r2SCAN ΔSCF on r2SCAN+rVV10 geometries gives a surface Hf atom (bonded to 5 O and F, and to O of the adsorbate; 3.3 Å below the adsorbate-free surface's top heavy atom) beside intact adsorbed acetylacetone (enol) on amorphous HfO$_2$ surface with F at an areal density of 6.7 atoms/nm² (adsorbed at a surface density of 0.84 × 10¹⁴ per cm²) (remark: its lab check passed, but had no case like this; one small patch, and a learned potential made the glass; the surface is metastable, as it has a lower form; its calibration, in a metal, may not carry over; less sure for a transition metal in a compound) a Hf 4f7/2 core ionization energy (relative to the vacuum level of the surface with no adsorbate, calibrated using one experimental peak) of 22.57 eV.